DFT results

N on O's site with added H near the interface of amorphous SiO2 on amorphous InGaZnO4 (model 2), 1.8 Å into the amorphous SiO2 from interface 1; DFT (r2SCAN) (remark: one site in one model; not checked against measurements); energy of reaction for passivation, atoms referenced to H2 molecules, Fermi energy at midgap of a-InGaZnO4 (negative = exothermic): -2.66 eV
Sn on Ga's site with added H near the interface of amorphous Al2O3 on amorphous InGaZnO4, 6.9 Å into the amorphous InGaZnO4 from interface 1; hybrid DFT (HSE06) (remark: one site in one model; includes a wider rearrangement of the stack; not checked against measurements); energy of reaction for passivation, atoms referenced to H2 molecules, Fermi energy at midgap of a-InGaZnO4 (negative = exothermic): -2.25 eV
near-interfacial V_O defect with one H atom added, a-HfO2 on a-InGaZn4O7, 0.9 Å into the amorphous InGaZn4O7 from interface 2; DFT (r2SCAN) (remark: one site in one model; the passivant doesn't stay bonded at the defect; a nearby site is lower; a lower state of another sort isn't counted; includes a wider rearrangement of the stack; not checked against measurements); energy of reaction for passivation, atoms referenced to H2 molecules, Fermi energy at midgap of a-InGaZn4O7 (negative = exothermic): -2.62 eV